We ran DFT (PBEsol) on AlIn2Ga3As6 in Cm, no. 8 and found that its shortest distance from As to its first shell of neighbours is 2.427 Å and its longest distance from As to its first shell of neighbours is 2.618 Å.